Simulation summary

Compound, Space group, Case, Functional, Remark, Result
Ca2MgPt2, "Immm, No. 71", r2SCAN-optimized geometry with lattice parameters a < b < c, GGA-PBEsol, -, "ballistic-limit conductance per cross-sectional area, current crossing the (001) plane 0.379 ×10¹⁵ S/m²; ballistic-limit conductance per cross-sectional area, current crossing the (100) plane 0.517 ×10¹⁵ S/m²; ballistic-limit conductance per cross-sectional area, current crossing the (010) plane 0.548 ×10¹⁵ S/m²; ballistic-limit conductance per cross-sectional area, current crossing the (110) plane 0.540 ×10¹⁵ S/m²; ballistic-limit conductance per cross-sectional area, current crossing the (101) plane 0.517 ×10¹⁵ S/m²; ballistic-limit conductance per cross-sectional area, current crossing the (011) plane 0.522 ×10¹⁵ S/m²"
Pt2Te3, R-3m, r2SCAN structure, HSE, "without dispersion, so weakly bound layers or chains may lie too far apart", "ballistic-limit conductance per cross-sectional area, current crossing the (0001) plane 0.123 ×10¹⁵ S/m²; ballistic-limit conductance per cross-sectional area, current crossing the (10-10) plane 0.282 ×10¹⁵ S/m²; ballistic-limit conductance per cross-sectional area, current crossing the (11-20) plane 0.277 ×10¹⁵ S/m²; ballistic-limit conductance per cross-sectional area, current crossing the (10-11) plane 0.283 ×10¹⁵ S/m²"
Pd3TlH, Pm-3m, r2SCAN structure, GGA-PBEsol, -, "ballistic-limit conductance per cross-sectional area, current crossing the (001) plane 0.156 ×10¹⁵ S/m²; ballistic-limit conductance per cross-sectional area, current crossing the (110) plane 0.158 ×10¹⁵ S/m²; ballistic-limit conductance per cross-sectional area, current crossing the (111) plane 0.159 ×10¹⁵ S/m²"
L12 TiPd3, -, relaxed using the r2SCAN functional, GGA-PBEsol, -, "ballistic-limit conductance per cross-sectional area, current crossing the (001) plane 0.225 ×10¹⁵ S/m²; ballistic-limit conductance per cross-sectional area, current crossing the (110) plane 0.230 ×10¹⁵ S/m²; ballistic-limit conductance per cross-sectional area, current crossing the (111) plane 0.230 ×10¹⁵ S/m²"
211 MAX phase Nb2AlC, -, relaxed using the r2SCAN functional, r²SCAN, -, "ballistic-limit conductance per cross-sectional area, current crossing the (0001) plane 0.259 ×10¹⁵ S/m²; ballistic-limit conductance per cross-sectional area, current crossing the (10-10) plane 0.663 ×10¹⁵ S/m²; ballistic-limit conductance per cross-sectional area, current crossing the (11-20) plane 0.673 ×10¹⁵ S/m²; ballistic-limit conductance per cross-sectional area, current crossing the (10-11) plane 0.656 ×10¹⁵ S/m²"
LaNi4Si, "Cmmm, No. 65", "r2SCAN-relaxed structure, c < a < b", HSE, -, "ballistic-limit conductance per cross-sectional area, current crossing the (111) plane 0.544 ×10¹⁵ S/m²"
Zr4CuP, "P4/mcc, No. 124", relaxed using the r2SCAN functional, r²SCAN, -, "ballistic-limit conductance per cross-sectional area, current crossing the (001) plane 0.506 ×10¹⁵ S/m²; ballistic-limit conductance per cross-sectional area, current crossing the (100) plane 0.359 ×10¹⁵ S/m²; ballistic-limit conductance per cross-sectional area, current crossing the (110) plane 0.370 ×10¹⁵ S/m²; ballistic-limit conductance per cross-sectional area, current crossing the (101) plane 0.471 ×10¹⁵ S/m²; ballistic-limit conductance per cross-sectional area, current crossing the (111) plane 0.455 ×10¹⁵ S/m²"
Hf2Be17, R-3m, r2SCAN structure, GGA-PBEsol, -, "ballistic-limit conductance per cross-sectional area, current crossing the (0001) plane 0.404 ×10¹⁵ S/m²; ballistic-limit conductance per cross-sectional area, current crossing the (10-10) plane 0.412 ×10¹⁵ S/m²; ballistic-limit conductance per cross-sectional area, current crossing the (11-20) plane 0.403 ×10¹⁵ S/m²; ballistic-limit conductance per cross-sectional area, current crossing the (10-11) plane 0.412 ×10¹⁵ S/m²"